Calculated properties

NiAl₂ [P-62m] by r2SCAN → occupied Ni d-band center -2.67 eV
CsLiMnS₂(001) surface [I-4m2] by r2SCAN → E_surf 0.30 J m⁻²
Ni₂WO₅ [P-1] by r2SCAN+rVV10 → ΔEf -1.80 eV per atom
Ba₆Tc₅O₁₈ [R-3m] by PBEsol → net magnetization 0.00 μ_B/atom
Mn₂PtAl [Pmmn] by r2SCAN → maximum local magnetic moment 3.72 μ_B, spontaneous magnetization 0.00 T, absolute value of the spin polarization at EF 0.00 %, lowest energy among non-FM spin configurations, referenced to FM -130 meV per magnetic atom
ZrTiVMn₃ [R3m] by r2SCAN → G 69 GPa, elastic modulus 158 GPa
SrHf2CoP4 [R3m] by r2SCAN → net magnetization 0.00 μ_B/atom
Zn₂InRuO₆ [R3] by HSE06 → computed E_gap 2.32 eV
RuV₂O₆ [Pbcn] by r2SCAN+U → net magnetization 0.00 μ_B/atom
CdCo₂S₃ [Cc] by HSE06 → computed direct gap Eg^dir 2.86 eV
Mn₅OsIrGa [Pmm2] by r2SCAN → r²SCAN-calculated μ_0M_s 0.39 T, anisotropy field μ0H_A (self-consistent r2SCAN) 76.0 T, theoretical limit of the maximum energy product (self-consistent r2SCAN) 31 kJ/m³, self-consistent r2SCAN magnetic hardness parameter 9.83
MnSn(PO₄)₂ [P2₁/m] by r2SCAN+U → maximum local magnetic moment 4.17 μ_B, spontaneous magnetization 0.00 T, lowest energy among non-FM spin configurations, referenced to FM -3 meV per magnetic atom